Simulation summary

According to PBEsol, a (001) film of AlN (about 10 Å thick, with Sc for the outermost Al) has an electron affinity χ of 2.2 eV.
At the PBE level, the (100) surface of K4OI2 (I4/mmm) (8.0 Å film) shows an electron affinity χ of 2.0 eV.
According to PBEsol, the (010) surface of Y2Sc3N5 (Immm) (7.0 Å film) has an electron affinity χ of 3.3 eV.
At the PBE0@PBE level, the (100) BiSi2NbO8 surface (No. 119) (3.4-Å-thick slab) shows an electron affinity χ of 4.0 eV.